Calculated properties

[transition-state theory on r2SCAN+rVV10] Si(100)-(2×1), with one Cl on each dimer atom, etch step (*O)(*Si)(*SiCl)SiCl + Cl2(g) → (*O)(*Si)SiCl2 + *SiCl2 (Cl2 breaking the Si-Si dimer bond; O inserted in one of its back bonds), 1.18 nm² cell (remark: this method missed its lab check on barriers; a lower path may exist): log₁₀[r(1 Torr, 25 °C)/s⁻¹] for reaction from the gas phase (r per free site) = -4.4, log₁₀[r(1 Torr, 250 °C)/s⁻¹] for reaction from the gas phase (r per free site) = -1.5, log₁₀[r(1 Torr, 600 °C)/s⁻¹] for reaction from the gas phase (r per free site) = 0.2, log10 k (k in s⁻¹, reaction from the adsorbed state, 25 °C) = 2.3, log10 k (k in s⁻¹, reaction from the adsorbed state, 250 °C) = 6.4
[transition-state theory on RPBE//r2SCAN+rVV10] low-quartz SiO2 (0001) surface covered with geminal silanols at 9.7 OH groups per nm², etch step (*O)Si(OH)3 + H2O(g) → *OH + Si(OH)4(g) (H2O breaking the last Si-O back bond, with a neighbouring group of the surface as the proton's relay; once the site has reacted with 1 H2O), 1.44 nm² slab model (remark: r2SCAN+rVV10 missed its lab check on barriers; a higher saddle may lie on the way): log₁₀[r(1 Torr, 25 °C)/s⁻¹] for reaction from the gas phase (r per free site) = -28.4, log₁₀[r(1 Torr, 250 °C)/s⁻¹] for reaction from the gas phase (r per free site) = -15.8, log₁₀[r(1 Torr, 600 °C)/s⁻¹] for reaction from the gas phase (r per free site) = -9.0, log10 k (k in s⁻¹, reaction from the adsorbed state, 25 °C) = -21.3, log10 k (k in s⁻¹, reaction from the adsorbed state, 250 °C) = -7.1
[transition-state theory on HSE06-D3(BJ)//r2SCAN+rVV10] Cl-covered Si(001)-2×1, reaction P(SiH3)3(g) + Cl* → P(SiH3)2* + SiH3Cl(g) (exchange with a surface group; the two bonds swap partners) at a surface Ge atom next to Si, 2.36 nm² cell (remark: not checked against measurements): log10 of the gas-surface reaction rate in s⁻¹ per free site at a reactant gas pressure of 1 Torr and 400 °C = -5.0, log10 of the gas-surface reaction rate in s⁻¹ per free site at a reactant gas pressure of 1 Torr and 600 °C = -4.1, log10 of the gas-surface reaction rate in s⁻¹ per free site at a reactant gas pressure of 1 Torr and 800 °C = -3.5, log10 of the gas-surface reaction rate in s⁻¹ per free site at a reactant gas pressure of 1 Torr and 1000 °C = -3.1, log10 of the surface reaction rate constant in s⁻¹, starting from the adsorbed state, at 400 °C = 3.3, log10 of the surface reaction rate constant in s⁻¹, starting from the adsorbed state, at 600 °C = 4.7